First-principles data

PBEsol gives AgAuPdSn (P3m1, #156) a bulk modulus of 114 GPa.
PBEsol gives Mg3RhCu2 (P-3m1, #164) a bulk modulus of 92 GPa.
r2SCAN predicts that CaPd2SiP (I4mm, #107) has a bulk modulus of 121 GPa.
PBEsol predicts that Mg2NiAl3 (P63/mmc) has a bulk modulus of 86 GPa.